Calculated properties

gaseous Ru(C2H4)(CO)2 (name: dicarbonyl(ethylene)ruthenium) was studied in binary-encounter-Bethe (BEB) theory on G0W0 levels//ωB97X-D3(BJ) (remark: not checked against measurements), where its ⟨σ_ion v⟩ for Maxwellian electrons at kT_e = 2 eV equals 8.9e-16 m³/s, its ⟨σ_ion v⟩ for Maxwellian electrons at kT_e = 3 eV equals 5.5e-15 m³/s, its ⟨σ_ion v⟩ for Maxwellian electrons at kT_e = 5 eV equals 2.9e-14 m³/s and its ⟨σ_ion v⟩ for Maxwellian electrons at kT_e = 10 eV equals 1.4e-13 m³/s.
Within PBEsol ΔSCF on r2SCAN geometries, oxygen incorporated on the nitrogen sublattice next to silicon incorporated on the boron sublattice in c-BN (charge 0, atom: O with 2 B at 1.44 Å and 1 Si at 1.68 Å, part of the defect) (remark: such values missed their lab check) is found to have a ΔE_B(O 1s) relative to O_N (q = +1) of -2.30 eV.
Within HSE06 ΔSCF, an N atom (bonded to 1 Al at 1.82 Å and 2 Ga at 1.85 to 1.87 Å; 3.6 Å from the defect's centre; 0.9 Å into the Al0.25Ga0.75N from the interface at the N face (000-1) of Al0.25Ga0.75N) at an N vacancy (charge +1; 2.3 Å into the amorphous Si3N4 from the interface at the N face (000-1) of Al0.25Ga0.75N) in a stack of Si3N4 on polar Al0.25Ga0.75N surfaces (remark: atoms' shifts narrowly missed their lab check; one small model of the interface; includes a wider rearrangement of the stack; a bond of the stack has broken; a lower structure may be missing) is found to have a N 1s core-level shift (CLS) from the mean binding energy inside the Al0.25Ga0.75N in the absence of the defect of -1.36 eV.
Within CCSD(T)//ωB97X-D3(BJ), the gas-phase dissociative ionization e⁻ + ReO2(NMe2) → ReO2 + NMe2⁺ (rearranged) + 2 e⁻ (remark: not checked against measurements; some of this molecule's thresholds have a large triples correction) is found to have a thermochemical reaction threshold ΔE(0 K) of 10.27 eV.
Within r2SCAN, silicon incorporated on the germanium sublattice next to yttrium incorporated on the germanium sublattice in α-quartz GeO2 in P3121 (charge -1, C1 symmetry, local vibrational mode: the highest of 7, mainly a stretch of O-Si) (remark: its lab check passed, but had no case like this; the structure may be metastable in r2SCAN) is found to have an isotopic shift Δν in the harmonic approximation (³⁰Si relative to ²⁸Si at the Si atom of the defect) of -12.1 cm^-1 and a ¹⁶O → ¹⁸O isotope shift of the harmonic frequency for an O atom 1.58 Å from the defect Si atom of -27.7 cm^-1.
Within HSE06, nickel incorporated on the silicon sublattice in β-SiC (3C polytype, charge 0, spin 1, about Cs symmetry, nucleus: C with 4 Si at 1.88 to 1.89 Å, 4.76 Å from the atom with the most spin, mean of 4 alike) is found to have a ¹³C isotropic hyperfine parameter a_iso of 5.39 MHz, a dipolar ¹³C hyperfine coupling constant T (A∥ = a_iso + 2T) of 1.22 MHz, a net unpaired spin inside the atomic Voronoi polyhedron of 0.021 electrons, a site-projected net spin of s character (PAW sphere) of 0.002 electrons and a local p-channel spin population (PAW-sphere projection) of 0.012 electrons.
Chlorine incorporated on the oxygen sublattice next to nitrogen incorporated on the oxygen sublattice in cuprite Cu2O (charge 0, Cs symmetry, local vibrational mode: the highest of 2 found about its light atoms) was studied in PBEsol at r2SCAN's lattice (remark: its lab check passed, but had no case like this; the structure may be metastable in r2SCAN), where its harmonic vibrational wavenumber equals 702 cm^-1.
Ge on Y's site next to Si on Y's site in cubic Y2O3 in Ia-3 (charge +1, spin 1/2, on the Y site with 6 O at a mean 2.28 Å and the Y site with 6 O at a mean 2.28 Å, about C1 symmetry, nucleus: O with 1 Ge at 1.85 Å and 3 Y at 2.36 to 2.48 Å, 1.85 Å from the atom with the most spin) was studied in HSE06 (remark: this charge is never the stable one), where its isotropic ¹⁷O hyperfine constant A_iso equals -29.3 MHz, its ¹⁷O dipolar hyperfine coupling T (A∥ = a_iso + 2T) equals -9.27 MHz, its eQV_zz/h at the ¹⁷O nucleus equals -4.96 MHz, its electric field gradient asymmetry parameter equals 0.14, its net unpaired spin inside the atomic Voronoi polyhedron equals 0.056 electrons and its site-projected net spin of s character (PAW sphere) equals 0.004 electrons.
A surface Ta atom (bonded to 5 N, and to 2 C of the adsorbate; 0.1 Å below the adsorbate-free surface's top heavy atom; one of 2 alike) beside intact adsorbed dicobalt hexacarbonyl tert-butylacetylene on clean c-TaN(100) with a distorted structure (surface coverage 0.65 nm⁻²) was studied in PBEsol ΔSCF on r2SCAN+rVV10 geometries (remark: its lab check passed, but had no case like this; the thin slab distorts; the surface is metastable, as it has a lower form; a lower magnetic state wasn't used; partly dissociated, with a bond stretched by over 18%; the slab is probably too thin, so it may be 0.4 eV off), where its binding energy offset of the tantalum 4f7/2 photoemission peak from the substrate's own peak equals -0.16 eV.
The recoil ejection of SiHBr2 from the surface of clean Si(100)-p(2×2) (buckled dimers) + 6.8 HBr/nm² (one run with SiHBr2 recoiling as a unit at an initial 3.642 eV along the outward normal, bound to the surface by 1 Si–Si bond, its Si starting 1.29 Å below the uppermost atom, 1.18 nm² supercell at 0 K) was studied in r2SCAN molecular dynamics, where its net potential-energy increase ΔE_p after 27.19 fs equals 0.37 eV, its net potential-energy increase ΔE_p after 57.99 fs equals 1.08 eV, its net potential-energy increase ΔE_p after 95.39 fs equals 2.01 eV, its net potential-energy increase ΔE_p after 148.19 fs equals 2.99 eV and its net potential-energy increase ΔE_p after 297.79 fs equals 3.04 eV.
The removal of one surface atom as HfF4(g) on initially bare HfN(100), after adsorbing 14.7 F per nm² (0.81 nm² cell) was studied in RPBE//r2SCAN+rVV10 (remark: not checked against measurements; a rebuilt layer, which a real surface needn't reach; an upper bound; r2SCAN+rVV10's magnetism here may be an artefact), where its energy required for removal at the least strongly held site found, any ligands being taken from the surface equals 0.53 eV.
Within r2SCAN+rVV10//rev-vdW-DF2, CH3O adsorbed on a (211) rhodium surface already carrying 1.7 acetylacetonate groups per square nanometer (1.78 nm² cell, acac: acetylacetonate) (remark: the same calculation in rev-vdW-DF2 missed its lab check on clean surfaces; the slab's lower magnetic state isn't used; the clean surface's cell may differ in width) is found to have an adsorption energy relative to that on the clean surface (positive = destabilized) of 0.00 eV.
Within PBEsol ΔSCF on r2SCAN+rVV10 geometries, a Sb atom (in C4H12N2Sb; bonded to 2 N, and to O of the surface) of the adsorbed product of the step O-H* + Sb(NMe2)3 → O-Sb(NMe2)2* + HNMe2 on hydroxylated α-Al2O3(0001) slab carrying 15.3 bridging OH groups per square nanometer of surface (surface coverage 0.73 nm⁻²) (remark: not checked against measurements; the product may have lower forms; less sure, as electrons probably drifted into a level that the hole pulls down) is found to have a core-level Sb 3d5/2 binding-energy shift (relative to Sb bonded to 3 N in gaseous Sb(NMe2)3) of -0.67 eV.
Lithium incorporated on the gallium sublattice next to silicon incorporated on the gallium sublattice in monoclinic Ga2O3 (charge 0, spin 1/2, on the Ga site with 4 O at a mean 1.84 Å and the Ga site with 4 O at a mean 1.84 Å, about C1 symmetry, nucleus: Ga with 6 O at 1.93 to 2.08 Å, 2.01 Å from the atom with the most spin) was studied in DD-PBE0 on HSE06 geometries (remark: the isotropic part lacks core polarization), where its isotropic hf interaction constant a of ⁶⁹Ga equals -57.9 MHz and its axial hyperfine coupling constant b of ⁶⁹Ga (with A∥ = a + 2b) equals -0.55 MHz.
Within HSE06, a silicon vacancy close to the Si(001)/Al2O3 interface (1.8 Å into the Si from interface 2, the lower (001) face of Si against Al2O3, at a site bonded to 4 Si) (remark: one site in one model; the defect moves or rebonds away from this site) is found to have a total spin magnetic moment (q = 0) of 0.00 Bohr magnetons and a d_min(Si–Si) across the vacancy, q = 0 of 2.36 Å.
Within LAK on r2SCAN geometries, an O atom (bonded to 4 In and 1 Zn; 3.10 Å from the defect) at an O vacancy (charge 0; the missing O was bonded to 4 In; nearest metals In at 1.9 Å, In at 2.2 Å, In at 2.3 Å, In at 2.7 Å and In at 3.9 Å) in amorphous 4:1:1 indium-gallium-zinc oxide (remark: such values missed their lab check; a learned potential made the glass) is found to have a ¹⁷O quadrupole coupling C_Q (eQV_zz/h) of -1.11 MHz.
Within r2SCAN+rVV10, a shorted capacitor of polar (Pca21) Hf0.5Zr0.5O2 (001) between Mo(110) electrodes (8 cation planes thick, ordered alloy, bcc Mo strained to fit the film, abrupt single-domain model, polarization counted from cubic fluorite, with Zn in place of all the outermost cations and 1 O removed for each outermost cation at its top interface, polarized toward the top interface) (remark: not checked against measurements; the film became distorted at an interface) is found to have a top-interface n-type SBH change from its stoichiometric value of 0.19 eV.
Within ωB97M-V/SMD//B3LYP-D4, the aqueous etch step in which water, assisted by NH3, cleaves the Si-Si bond of the Si cluster model SiHF2-SiH3 (explicit solvation by 3 further H2O, 1 mol dm⁻³ etchant, by an associative mechanism) (remark: this method missed its lab check) is found to have a gas-phase electronic component of the free-energy barrier at 25 °C of 101.5 kJ/mol, a continuum solvation correction ΔΔG_solv to the free-energy barrier at 25 °C of -40.4 kJ/mol, a zero-point correction to the Gibbs free energy barrier at 25 °C of -6.6 kJ/mol, a thermal enthalpy contribution to ΔG‡ at 25 °C of -0.9 kJ/mol and a −TΔ‡S (25 °C) of 0.3 kJ/mol.
Within rev-vdW-DF2, Co(CH2CHCH2)(CO)3_ad on the CoSi(100) facet terminated by both Co and Si and already bearing I adatoms at an areal density of 5.1 nm⁻² (supercell area of 1.56 nm²) is found to have a maximum Co-C bond length within the adsorbate of 2.11 Å, a longest C–C bond in the adsorbed species of 1.42 Å and an intra-adsorbate C–O bond length of 1.15 Å.
the transition state in the aqueous oxidation of the Ge-Ge bond of GeH2(GeH3)-GeH3 (a cluster model of germanium) by HO2⁻ (2 further explicit waters, etchant at 1 mol/L, one-step oxidation; at this point: 2 Ge-O bonds form, Ge-Ge breaks, O-O breaks and H transfer) was studied in B3LYP-D4/C-PCM, where its interatomic distance r(Ge-Ge) for the bond to the departing group equals 2.578 Å, its unsigned wavenumber of the imaginary mode equals 499 cm^-1, its forming Ge–O bond distance equals 2.122 Å and its angle between the forming bond and the leaving-group bond equals 58 degrees.
rock-salt GaN co-doped with 4.17 at.% Be and 4.17 at.% Si (cation basis) (zero stress, one Ga44Be2Si2N48 special quasirandom structure (SQS)) was studied in HSE06 on r2SCAN+rVV10 geometries (remark: the same calculation in r2SCAN+rVV10 missed its lab check), where its E − E_wz equals 953.6 meV per formula unit.
The band of the torsion of OH bonded to Si (one mode per cell) at the reacting site before the step Si-O-H* + HfCl4 → Si-O-HfCl3* + HCl (earlier: SiCl4 binds at O-H and loses Cl as HCl, then H2O replaces the grafted group's Cl with OH, releasing HCl (three times)) on α-cristobalite SiO2(101) with 4.9 single silanols per nm² (1.6 nm² cell) was studied in PBEsol (remark: not checked against measurements; less sure, as it couples to atoms that were held), where its infrared intensity I_⊥ (per cell, field perpendicular to the surface plane) equals 0.1 km/mol.
A Zn atom (neighbours O at 2.00, 2.01, 2.09 and 2.21 Å; H at 1.71 Å; nearest metal Zn at 2.85 Å; 1.71 Å from the defect) at interstitial H (charge -1; as H on metal; nearest metals Zn at 1.7 Å, In at 1.9 Å, Zn at 2.2 Å, Zn at 3.3 Å and Zn at 3.3 Å) in amorphous 5:1:6 indium-gallium-zinc oxide was studied in LAK on r2SCAN geometries (remark: such values missed their lab check; a learned potential made the glass; usually not the lowest form at this charge), where its ⁶⁷Zn quadrupolar coupling constant C_Q equals 18.4 MHz and its quadrupolar asymmetry parameter η_Q equals 0.70.
The etch step ClF3(g) → Cl (on 2 O) + 3 F (each on 1 Ti) (ClF3 breaking its Cl-F bond) on TiO2 termination of the clean tetragonal SrTiO3(001) surface (1.21 nm² supercell) was studied in transition-state theory on RPBE//r2SCAN+rVV10 (remark: not checked against measurements; a lower path may exist), where its log10 of the rate constant (s⁻¹) from the adsorbed state at 25 °C equals 10.5, its log10 of the rate constant (s⁻¹) from the adsorbed state at 250 °C equals 11.3 and its log10 of the rate constant (s⁻¹) from the adsorbed state at 600 °C equals 11.7.
Within r2SCAN, an In atom (bonded to 5 O; 3.76 Å from the defect) at an O vacancy holding one H (charge +1; as H on metal; the missing O was bonded to 2 In and 1 Ga; nearest metals Ga at 2.0 Å, In at 2.1 Å, In at 2.2 Å, In at 3.4 Å and In at 3.6 Å) in indium gallium oxide (amorphous, 2 In per 1 Ga) (remark: such values missed their lab check, which had only other elements; a learned potential made the glass; includes a lasting rearrangement of the glass) is found to have a quadrupole coupling constant C_Q of ¹¹⁵In of -163 MHz and a quadrupolar asymmetry parameter η_Q of 0.78.
Within DD-r2SCAN, carbon incorporated on the silicon sublattice next to germanium incorporated on the silicon sublattice in β-Si3N4 (total magnetization (μB): 0 for q = -2, 1 for q = -3, metastable minimum for q = -2) (remark: one charge is never the lowest (negative U)) is found to have a ΔQ (-2/-3) of 5.46 amu^½ Å and a ΔR_max between charge states -2 and -3 of 0.89 Å.
Within optB86b-vdW on r2SCAN geometries, V migration by the interstitial mechanism in RhSi in Pnma (axes b < a < c) (remark: not checked against measurements) is found to have a migration energy along [010] of 0.88 eV, an in-plane migration barrier, (100) plane of 0.88 eV, a migration barrier in all three dimensions of 1.24 eV and a formation energy of the highest transition state for V migration, referenced to bulk V of 3.82 eV.
Within r2SCAN, Pt2Si in I4/mmm (pure shear stress on the (011) plane in the [100] direction) is found to have a shortest interatomic distance d(Pt–Si) at the highest stress for pairs that were neighbours before straining of 2.4 Å, a longest Pt-Si distance at maximum stress among pairs that are neighbours in the undeformed lattice of 2.56 Å, a shortest Pt–Pt bond length at peak stress among bonds present in the unstrained crystal of 2.71 Å and a maximum Pt-Pt distance at maximum stress among pairs that are neighbors at zero strain of 3.00 Å.
Within RPBE on rescaled rev-vdW-DF2 geometries, one niobium atom incorporated on the nickel sublattice of NiAl at 4.3 Å below the aluminum-terminated (100) face (remark: the same calculation in rev-vdW-DF2 missed its lab check on pure metals; the clean slab may be magnetic) is found to have a Nb-for-Ni substitutional energy E_subst (reference states: pure solid Nb, pure ferromagnetic solid Ni) of 2.38 eV.
Nitrogen incorporated on the oxygen sublattice next to silicon incorporated on the lanthanum sublattice in A-type La2O3 (charge -2, at a 6-fold site of O, C1 but nearly Cs symmetry, local vibrational mode: the 3rd highest of 3, mainly a stretch of O-Si) was studied in PBEsol at r2SCAN's lattice (remark: its lab check passed, but had no case like this), where its harmonic vibrational wavenumber equals 568 cm^-1.
Al(CH3CH(CH2)CH3)(acac) adsorbed on Al-terminated Ni2Al3(10-11) (acac: acetylacetonate) was studied in optB88-vdW//rev-vdW-DF2 (remark: the same calculation in rev-vdW-DF2 missed its lab check), where its formation energy w.r.t. Al(s) + CH4(g) + H2O(g) + H2(g) equals 3.04 eV.
Within PBEsol on HSE06 geometries, Sc on Hf's site next to Si on Hf's site in HfO2 in Pca21 (charge -2, spin 1/2, about C1 symmetry, nucleus: Sc with 7 O at 2.13 to 2.35 Å, part of the defect, 3.25 Å from the atom with the most spin) (remark: not checked against measurements; the electron may be partly the host's own) is found to have an eQV_zz/h at the ⁴⁵Sc nucleus of -9.66 MHz.